Computed values

compound & symmetry & case & theory & remark & result \\
\hline
Co$_{4}$Ni$_{3}$Cu & Pmmm & +3% uniaxial strain along [010] & PET-OMat-S (machine-learned potential) & - & strain energy 5.339 meV atom⁻¹; uniaxial stress (tension positive) 5.423 GPa \\
layered lithium cobalt oxide & R$\bar{3}$m & +1.5% uniaxial strain along [0001] & vdW-DF-cx & - & strain energy 1.141 meV atom⁻¹; uniaxial stress (tension positive) 2.962 GPa \\
Ta$_{2}$NbN$_{3}$ & P$\bar{6}$ & +0.5% biaxial strain in the (0001) plane & SevenNet-l3i5 (machine-learned potential) & - & strain energy 0.978 meV atom⁻¹; average in-plane normal stress (+ tensile, − compressive) 2.678 GPa \\
ordered MgSn$_{0.5}$Si$_{0.5}$N$_{2}$ & I$\bar{4}$ & +3% biaxial strain in the (100) plane, other dimensions held & DFT-PBEsol & - & strain energy 21.28 meV atom⁻¹; average in-plane normal stress (+ tensile, − compressive) 8.943 GPa \\
TiGeSi & F222 & +1.5% uniaxial strain along [001] & PET-OMat-S (machine-learned potential) & - & strain energy 3.017 meV atom⁻¹; uniaxial stress (tension positive) 4.105 GPa \\
SbTiNbO$_{6}$ & P$\bar{1}$ & -1% biaxial strain in the (001) plane & PET-MAD-S 1.6 (machine-learned potential) & - & strain energy 1.714 meV atom⁻¹; average in-plane normal stress (+ tensile, − compressive) -2.243 GPa \\
GeScSb$_{3}$S$_{7}$ & P3m1 & -3% uniaxial strain along [0001], other dimensions held & DFT-PBEsol & doubtful: it includes the strain energy of another functional's geometry & strain energy -6.644 meV atom⁻¹ \\
ordered Mg$_{0.25}$Cd$_{0.5}$Zn$_{0.25}$O & Amm2 & -3.6% biaxial strain in the (001) plane & MACE-MPA-0 (machine-learned potential) & - & strain energy 9.488 meV atom⁻¹; average in-plane normal stress (+ tensile, − compressive) -3.003 GPa \\
alpha-SnO & P4/nmm & +0.8% biaxial strain in the (001) plane & PBE+D3(BJ) & - & strain energy 0.972 meV atom⁻¹; average in-plane normal stress (+ tensile, − compressive) 1.287 GPa \\
ordered Sn$_{0.1}$Ge$_{0.1}$Si$_{0.8}$ & R3m & +1.5% biaxial strain in the (0001) plane & PET-OMAD-S (machine-learned potential) & - & strain energy 4.941 meV atom⁻¹; average in-plane normal stress (+ tensile, − compressive) 2.395 GPa \\
La2ZnTi3O10 & I-4m2 & -0.5% biaxial strain in the (001) plane & DFT-PBE & - & strain energy 0.497 meV atom⁻¹; average in-plane normal stress (+ tensile, − compressive) -1.178 GPa \\
ordered Sn$_{0.5}$Ge$_{0.5}$ & R$\bar{3}$m & +3% biaxial strain in the (0001) plane & GFN1-xTB (tight binding) & - & strain energy 12.14 meV atom⁻¹; average in-plane normal stress (+ tensile, − compressive) 2.102 GPa \\
cesium bismuth bromide (Cs$_{3}$Bi$_{2}$Br$_{9}$) & P$\bar{3}$m1 & +4.5% uniaxial strain along [1-100], other dimensions held & PET-MAD-S 1.6 (machine-learned potential) & - & strain energy 3.987 meV atom⁻¹; uniaxial stress (tension positive) 0.686 GPa \\
HfPtSi & F$\bar{4}$3m & +1% uniaxial strain along [001] & rev-vdW-DF2 & - & strain energy 0.756 meV atom⁻¹; uniaxial stress (tension positive) 1.307 GPa \\
SnGe$_{2}$N$_{4}$ & Pm & -1.5% uniaxial strain along [100] & DFT-PBE & - & strain energy 1.350 meV atom⁻¹; uniaxial stress (tension positive) -1.925 GPa \\
manganese aluminum boride MAB phase & Cmmm & +2.4% uniaxial strain along [100], other dimensions held & DFT-PBE & doubtful & strain energy 6.998 meV atom⁻¹ \\